Calculated properties

Q: What does r2SCAN+rVV10 give for Zn₂Ag₂Ba₃Sb₄ (#164)?
A: The nearest neighbours (Ag–Sb) is 2.74 Å, the nearest neighbours (Zn–Sb) is 2.75 Å and the nearest neighbours (Ba–Sb) is 3.49 Å.

Q: What does r2SCAN+rVV10 give for Ra₂PoF₂ (#139)?
A: The nearest neighbours (Ra–F) is 2.73 Å and the nearest neighbours (Ra–Po) is 3.83 Å.

Q: What does r2SCAN meta-GGA give for Cr₃N₂ (#139)?
A: The nearest neighbours (Cr–N) is 1.96 Å.

Q: What does r2SCAN meta-GGA give for Au₂Hf (#139)?
A: The nearest neighbours (Au–Au) is 2.90 Å and the nearest neighbours (Hf–Au) is 2.90 Å.

Task: estimate the r2SCAN meta-GGA result for CuPd₃La₂Sb₄ (#115).
Answer: nearest neighbours (Pd–Sb) 2.62 Å, nearest neighbours (Cu–Sb) 2.67 Å and nearest neighbours (La–Pd) 3.43 Å

Q: What does r2SCAN meta-GGA give for Sn₂Pd₂Ba (#129)?
A: The nearest neighbours (Pd–Sn) is 2.69 Å and the nearest neighbours (Ba–Pd) is 3.58 Å.

Task: estimate the r2SCAN meta-GGA result for Y2Ir5ZnB2 (P4/mbm).
Answer: nearest neighbours (Ir–B) 2.23 Å, nearest neighbours (Ir–Zn) 2.70 Å and nearest neighbours (Y–B) 2.70 Å

Q: What does r2SCAN meta-GGA give for Al₈Y (#139)?
A: The nearest neighbours (Al–Al) is 2.73 Å and the nearest neighbours (Y–Al) is 3.02 Å.

Q: What does r2SCAN meta-GGA give for PdSr₃Ge₃ (#12)?
A: The nearest neighbours (Ge–Ge) is 2.42 Å, the nearest neighbours (Pd–Ge) is 2.61 Å and the nearest neighbours (Sr–Ge) is 3.15 Å.

Q: What does r2SCAN meta-GGA give for ZnRu₂Si (#63)?
A: The nearest neighbours (Ru–Si) is 2.34 Å and the nearest neighbours (Zn–Si) is 2.63 Å.

Task: estimate the r2SCAN+rVV10 result for RbLiPu2Br8 (P2/m).
Answer: nearest neighbours (Li–Br) 2.70 Å, nearest neighbours (Pu–Br) 2.81 Å and nearest neighbours (Rb–Br) 3.24 Å

Task: estimate the r2SCAN meta-GGA result for AlCrGe (#43).
Answer: nearest neighbours (Al–Ge) 2.59 Å and nearest neighbours (Cr–Ge) 2.61 Å

Q: What does r2SCAN+U give for CrSbO4 (I41md)?
A: The nearest neighbours (Sb–O) is 1.96 Å and the nearest neighbours (Cr–O) is 1.97 Å.

Task: estimate the r2SCAN meta-GGA result for WGdB₄ (#55).
Answer: nearest neighbours (B–B) 1.76 Å, nearest neighbours (W–B) 2.37 Å and nearest neighbours (Gd–B) 2.69 Å

Q: What does r2SCAN meta-GGA give for Al₂Eu₃P₄ (#15)?
A: The nearest neighbours (Al–P) is 2.37 Å and the nearest neighbours (Eu–P) is 2.93 Å.

Task: estimate the r2SCAN meta-GGA result for CaCuSn (Pnma).
Answer: nearest neighbours (Cu–Sn) 2.65 Å and nearest neighbours (Ca–Cu) 3.13 Å